{"compound": "Mg3Ga2N4", "space_group": "P-3m1", "method": "DFT (r2SCAN)", "electronic dielectric constant": 5.64, "lowest zone-centre optical mode frequency [cm-1]": 107, "highest Γ-point phonon frequency including LO–TO splitting [cm-1]": 774}
{"compound": "KPd2S3 (potassium palladium sulfide)", "space_group": "R-3m", "method": "DFT (r2SCAN)", "electronic dielectric constant": 8.60, "lowest zone-centre optical mode frequency [cm-1]": 50, "highest Γ-point phonon frequency including LO–TO splitting [cm-1]": 339}
{"compound": "Nd2Ti2O5Se2", "space_group": "I4/mmm", "method": "DFT (r2SCAN)", "electronic dielectric constant": 6.90, "minimum optical vibrational frequency [cm-1]": -48, "highest Γ-point phonon frequency including LO–TO splitting [cm-1]": 1018, "refractive index for light polarised along the slowest principal axis": 2.65, "maximum principal value of the titanium Born effective charge tensor [e]": 7.97}
{"compound": "NiHfSe2 (nickel hafnium selenide)", "space_group": "P3m1", "method": "DFT (r2SCAN)", "electronic dielectric constant": 8.97, "minimum optical vibrational frequency [cm-1]": 122, "highest Γ-point phonon frequency including LO–TO splitting [cm-1]": 257, "refractive index for light polarised along the slowest principal axis": 3.30, "average transverse effective charge of nickel [e]": -1.36}